* orthorhombic CuPtScY (space group Amm2, no. 38): r2SCAN states at the Fermi level per eV per atom of its element (Y 4d) 0.86, states at the Fermi level per eV per atom of its element (Sc 3d) 0.83, states at the Fermi level per eV per atom of its element (Pt 5d) 0.093, states at the Fermi level per eV per atom of its element (Cu 3d) 0.065
* tetragonal AgGa$_{2}$Mg (space group I4/mmm, no. 139): r2SCAN bulk modulus 66 GPa
* tetragonal La$_{5}$MgTe$_{8}$ (space group I$\bar{4}$, no. 82): r²SCAN+rVV10 band centre from the Fermi level (filled shells, Te 5p) -3.74 eV
* tetragonal CrCu$_{4}$Pd$_{5}$ (space group P4/mmm, no. 123): r2SCAN plasma frequency 2.97 eV, rms Fermi velocity 3.37 ×10⁵ m/s, resistivity times mean free path 22.3 ×10⁻¹⁶ Ω m², lowest plasma frequency 2.88 eV, highest plasma frequency 3.14 eV, resistivity times mean free path along best axis 22.0 ×10⁻¹⁶ Ω m²
* hexagonal InPt$_{2}$Tb (space group P6$_{3}$/mmc, no. 194): r2SCAN electrons per atom (filled shells, In 5p) 2.1, band centre from the Fermi level (filled shells, In 5p) -3.53 eV
* cubic Al$_{18}$Mg$_{3}$Mn$_{2}$ (space group Fd$\bar{3}$m, no. 227): r²SCAN + SOC spin magnetisation 0.12 T
* triclinic C$_{28}$H$_{16}$Cu$_{2}$FeN$_{12}$ (space group P$\bar{1}$, no. 2): r²SCAN+rVV10 electron mass (at 11° from the normal to the ab plane) 4.4 m_e, electron mass (at 11° from a) 26 m_e
* orthorhombic Ni$_{5}$Sb (space group Cmmm, no. 65): r2SCAN mean Bader basin volume (Ni) 11.1 Å³, mean Bader basin volume (Sb) 15.9 Å³
* orthorhombic Au$_{5}$Pt$_{5}$Sr$_{2}$ (space group Pmmm, no. 47): r2SCAN shear modulus 53.7 GPa, Young's modulus 143 GPa, Poisson ratio 0.33, density 14.9 g/cm³, hydrostatic bulk modulus 137 GPa, universal anisotropy index 0.26
* rhombohedral Nb$_{3}$S$_{8}$W (space group R3m, no. 160): r²SCAN+rVV10 magnetisation 0.12 T, spin polarisation at Fermi level -73 %
* rhombohedral MgPd$_{4}$Sn$_{2}$ (space group R$\bar{3}$m, no. 166): r2SCAN permittivity at 633 nm (ε1) -7.7, permittivity at 633 nm (ε2) 4.5
* LiNbPt6 (space group P4/mmm): r2SCAN interband ε2 (0.5 eV) 23, interband ε2 (0.75 eV) 32, interband ε2 (1 eV) 41, interband ε2 (1.25 eV) 55, interband ε2 (1.5 eV) 44, interband ε2 (2 eV) 35
* tetragonal Ba$_{2}$CuGa$_{4}$Zn$_{3}$ (space group P$\bar{4}$m2, no. 115): r2SCAN mean Bader charge (Ba) 1.22 e, mean Bader charge (Cu) -0.35 e, mean Bader charge (Zn) -0.27 e, mean Bader charge (Ga) -0.32 e
* tetragonal BaCl$_{4}$Pt (space group I$\bar{4}$m2, no. 119): r²SCAN+rVV10 distance to the next valence band 0.00 eV
* LaCo2Ga5 (space group Immm): r2SCAN mean Bader basin volume (La) 22.4 Å³, mean Bader basin volume (Co) 14.7 Å³, mean Bader basin volume (Ga) 16.5 Å³
* monoclinic Br$_{8}$Cu$_{2}$Pu (space group C2/m, no. 12): HSE06 theoretical least direct gap 1.35 eV
* CaMnTi(PO4)3 (space group Cc): r²SCAN+U shifted to the HSE06 gap refractive index at 589 nm (at 5° from a) 1.82, refractive index at 589 nm (along b) 1.86, refractive index at 589 nm (nearly perpendicular to the ab plane) 1.87
* monoclinic C$_{8}$H$_{8}$O$_{3}$S (space group P2$_{1}$/c, no. 14): r²SCAN+rVV10 mean Bader basin volume (C) 10.2 Å³, mean Bader basin volume (H) 5.9 Å³, mean Bader basin volume (O) 18.0 Å³, mean Bader basin volume (S) 6.9 Å³
* ScWCr (space group Imma): r2SCAN states at Fermi level with spin-orbit coupling 0.97 per eV per atom, cohesive energy with spin-orbit coupling 4.84 eV/atom
* orthorhombic Co$_{6}$Mn$_{5}$Ru (space group Cmmm, no. 65): r2SCAN magnetisation 2.06 T, spin polarisation at Fermi level 79 %
* triclinic AuCl$_{8}$Fe$_{2}$Tl (space group P$\bar{1}$, no. 2): r²SCAN+U+rVV10 shifted to the HSE06 gap refractive index at 589 nm (at 29° from b) 1.98, refractive index at 589 nm (at 33° from c) 2.03, refractive index at 589 nm (at 57° from c) 2.13
* monoclinic C$_{9}$H$_{4}$ClNO$_{4}$ (space group P2$_{1}$/c, no. 14): r²SCAN+rVV10 mean Bader basin volume (C) 9.3 Å³, mean Bader basin volume (H) 6.6 Å³, mean Bader basin volume (O) 16.4 Å³, mean Bader basin volume (N) 7.0 Å³, mean Bader basin volume (Cl) 27.5 Å³
* Hf4In5Al (space group P4/m): r2SCAN reflectance (450 nm) 52 %, reflectance (550 nm) 50 %, reflectance (633 nm) 52 %, reflectance (650 nm) 52 %
* orthorhombic BiIn$_{2}$Sn (space group Pmmn, no. 59): r²SCAN+rVV10 colour CIELAB (L*) 92, colour CIELAB (a*) 0.00, colour CIELAB (b*) -2, colour CIELAB (C*) 2